{"formula": "B20 NiSi", "sg": "P213", "case": "Al substituting for Si, 1 in 16", "xc": "HSE06", "remark": "doubtful: the average over energy may be far from the value at the Fermi level itself, and can even change the other way", "N(E) within ~0.4 eV of EF [states/eV per atom]": 0.230}
{"formula": "hexagonal ZnNi6Ta", "sg": "P-6m2", "xc": "HISS", "N(E) within ~0.4 eV of EF [states/eV per atom]": 0.289}